Simulation summary

| Formula | Symmetry | Functional | Result |
|---|---|---|---|
| Nd2Tb4O8(O2) | C2/m | r2SCAN | density 7.97 g/cm³ |
| NbCrMnGaC2 | P-6m2 | PBEsol | density 7.30 g/cm³; energy above competing phases 32 meV/atom; states at Fermi level 0.55 per eV per atom |